DFT results

Within r2SCAN, Y6AsP2S3 [C2/m] is found to have a C46 of -10.3 GPa.